Q: What does GGA-PBEsol give for ZrV3In2C2 in P3m1?
A: The density of states within about 0.2 eV of the Fermi energy is 0.688 states/eV per atom, the G$_{H}$ is 91.84 GPa, the Young's modulus (Voigt–Reuss–Hill average) is 228.1 GPa, the elastic stiffness constant C$_{11}$ is 256.7 GPa, the elastic stiffness constant C$_{12}$ is 67.41 GPa and the elastic stiffness constant C$_{13}$ is 104.1 GPa.

Task: estimate the r2SCAN meta-GGA result for AlZn$_{2}$Pt$_{3}$ in No. 65.
Answer: density of states within about 0.2 eV of the Fermi energy 0.255 states/eV per atom

Q: What does DFT-LDA give for NiRhCaSi$_{2}$ in No. 119?
A: The density of states within about 0.2 eV of the Fermi energy is 0.549 states/eV per atom.

Task: estimate the r2SCAN meta-GGA result for Ag$_{2}$CuZr in No. 119 (keeping the ZrAuAg$_{2}$ lattice).
Answer: density of states within about 0.2 eV of the Fermi energy 0.692 states/eV per atom, mean magnitude of the group velocity on the Fermi surface 4.017 10⁵ m/s, free-carrier plasma energy averaged over all directions 4.350 eV, bare in-plane plasma frequency ω$_{p}$,ab 4.697 eV, c-axis unscreened plasma energy 3.554 eV and mean ρ$_{0}$ × λ over crystal directions 12.31 10⁻¹⁶ Ω m²

Q: What does mBEEF give for In$_{3}$Sc in No. 139?
A: The density of states within about 0.2 eV of the Fermi energy is 0.520 states/eV per atom and the mean magnitude of the group velocity on the Fermi surface is 7.335 10⁵ m/s.

Q: What does r2SCAN+rVV10 give for TaB$_{2}$ in No. 59?
A: The density of states within about 0.2 eV of the Fermi energy is 0.444 states/eV per atom.

Q: What does WC give for LaRu2B2 in I4/mmm?
A: The density of states within about 0.2 eV of the Fermi energy is 0.512 states/eV per atom.

Task: estimate the r2SCAN meta-GGA result for GaNi$_{2}$Zn in No. 123.
Answer: density of states within about 0.2 eV of the Fermi energy 0.516 states/eV per atom and mean magnitude of the group velocity on the Fermi surface 4.915 10⁵ m/s

Q: What does r2SCAN+rVV10+SOC give for TaSi in No. 63?
A: The density of states within about 0.2 eV of the Fermi energy is 0.473 states/eV per atom and the mean magnitude of the group velocity on the Fermi surface is 5.750 10⁵ m/s.

Q: What does r2SCAN meta-GGA give for LaMg$_{2}$As$_{2}$ in No. 164?
A: The density of states within about 0.2 eV of the Fermi energy is 0.359 states/eV per atom, the G$_{H}$ is 41.78 GPa, the Young's modulus (Voigt–Reuss–Hill average) is 103.7 GPa, the elastic stiffness constant C$_{11}$ is 116.7 GPa, the elastic stiffness constant C$_{12}$ is 41.45 GPa and the elastic stiffness constant C$_{13}$ is 42.99 GPa.

Task: estimate the HSE06 hybrid DFT result for CuPt$_{3}$ in No. 139.
Answer: density of states within about 0.2 eV of the Fermi energy 0.925 states/eV per atom and mean magnitude of the group velocity on the Fermi surface 3.217 10⁵ m/s

Q: What does WC give for L12-ordered Pt$_{3}$Co?
A: The density of states within about 0.2 eV of the Fermi energy is 1.392 states/eV per atom, the mean magnitude of the group velocity on the Fermi surface is 3.020 10⁵ m/s, the spin polarization around the Fermi energy is -45.21 % and the largest single-site spin moment (m$_{max}$) is 1.957 Bohr magnetons.
Experiment gives it an ordered moment of 1.64 μB (Cu3Au type, for Co, atomically ordered).

Task: estimate the r2SCAN meta-GGA result for ReMoSi in No. 189.
Answer: density of states within about 0.2 eV of the Fermi energy 0.501 states/eV per atom

Q: What does r2SCAN meta-GGA give for Al$_{3}$Ag in No. 15 (keeping the CuAl$_{3}$ lattice)?
A: The density of states within about 0.2 eV of the Fermi energy is 0.330 states/eV per atom.

Task: estimate the HISS result for ZnMgSr$_{2}$ in No. 123.
Answer: density of states within about 0.2 eV of the Fermi energy 0.680 states/eV per atom, mean magnitude of the group velocity on the Fermi surface 4.429 10⁵ m/s, G$_{H}$ 13.57 GPa, Young's modulus (Voigt–Reuss–Hill average) 33.47 GPa, elastic stiffness constant C$_{11}$ 37.42 GPa and elastic stiffness constant C$_{12}$ 10.48 GPa

Task: estimate the r2SCAN meta-GGA result for Sn$_{3}$CdO$_{4}$ in No. 38.
Answer: density of states within about 0.2 eV of the Fermi energy 0.036 states/eV per atom

Task: estimate the HSE06 hybrid DFT result for PdSn in P63/mmc.
Answer: density of states within about 0.2 eV of the Fermi energy 0.365 states/eV per atom and mean magnitude of the group velocity on the Fermi surface 10.64 10⁵ m/s

Task: estimate the HSE03 result for MnAuCaSi$_{2}$ in No. 119.
Answer: density of states within about 0.2 eV of the Fermi energy 0.207 states/eV per atom, spin polarization around the Fermi energy 18.75 %, G$_{H}$ 49.98 GPa, Young's modulus (Voigt–Reuss–Hill average) 125.5 GPa, elastic stiffness constant C$_{11}$ 156.2 GPa and elastic stiffness constant C$_{12}$ 33.36 GPa

Q: What does TM give for VZnN$_{2}$ in No. 166?
A: The density of states within about 0.2 eV of the Fermi energy is 0.619 states/eV per atom and the mean magnitude of the group velocity on the Fermi surface is 2.763 10⁵ m/s.

Task: estimate the WC result for rock salt TiC in No. 225 (+1.5% [110] uniaxial strain).
Answer: density of states within about 0.2 eV of the Fermi energy 0.153 states/eV per atom and mean magnitude of the group velocity on the Fermi surface 5.501 10⁵ m/s

Q: What does HSE06 hybrid DFT give for Zr$_{2}$HfSe$_{3}$Te$_{3}$ in No. 8?
A: The density of states within about 0.2 eV of the Fermi energy is 0.071 states/eV per atom.

Task: estimate the optB86b-vdW result for CuLa$_{2}$CaSr in No. 123.
Answer: density of states within about 0.2 eV of the Fermi energy 1.792 states/eV per atom

Q: What does HSE06 hybrid DFT give for In$_{2}$AuPd in No. 164 ((0001) plane strained biaxially by +3%, remaining dimensions unchanged)?
A: The density of states within about 0.2 eV of the Fermi energy is 0.367 states/eV per atom, the mean magnitude of the group velocity on the Fermi surface is 10.36 10⁵ m/s, the E(ε) − E(0) is 20.11 meV per atom and the average in-plane stress (σ$_{xx}$ + σ$_{yy}$)/2 (tensile > 0) is 4.694 GPa.

Task: estimate the HSE06 hybrid DFT result for Ru$_{3}$W in No. 59.
Answer: density of states within about 0.2 eV of the Fermi energy 0.784 states/eV per atom

Q: What does rev-vdW-DF2 give for AlCu$_{4}$Sc in No. 216?
A: The density of states within about 0.2 eV of the Fermi energy is 0.175 states/eV per atom.

Task: estimate the r2SCAN meta-GGA result for Sn$_{3}$AuNi$_{4}$ in No. 123.
Answer: density of states within about 0.2 eV of the Fermi energy 0.421 states/eV per atom

Q: What does OFR2 give for ZnFe$_{6}$Ge in No. 123 ((001) biaxial strain, ε = +0.8%)?
A: The density of states within about 0.2 eV of the Fermi energy is 0.437 states/eV per atom, the spin polarization around the Fermi energy is -43.85 % and the largest single-site spin moment (m$_{max}$) is 2.517 Bohr magnetons.

Task: estimate the DFT-LDA result for Ti$_{3}$TaSb$_{2}$P$_{2}$ in No. 156 (keeping the ZrTi$_{3}$Sb$_{2}$P$_{2}$ lattice).
Answer: density of states within about 0.2 eV of the Fermi energy 0.445 states/eV per atom

Q: What does AM05 give for Zn$_{3}$La$_{2}$Ge in No. 25?
A: The density of states within about 0.2 eV of the Fermi energy is 0.915 states/eV per atom.

Q: What does r2SCAN meta-GGA give for Zn$_{4}$Sc$_{3}$Si$_{2}$ in No. 189?
A: The density of states within about 0.2 eV of the Fermi energy is 0.343 states/eV per atom.

Q: What does WC give for TiRuAl2 in P4/mmm?
A: The density of states within about 0.2 eV of the Fermi energy is 0.923 states/eV per atom and the mean magnitude of the group velocity on the Fermi surface is 3.104 10⁵ m/s.

Task: estimate the DFT-LDA result for AlNi$_{2}$W in No. 194.
Answer: density of states within about 0.2 eV of the Fermi energy 0.741 states/eV per atom